Calculated properties

We ran ωB97X-D3(BJ) on gaseous WCl5(SMe2)⁺ (singlet, cation of: pentachloro(dimethyl sulfide)tungsten) and found that its largest chlorine–tungsten–sulfur bond angle is 178 °.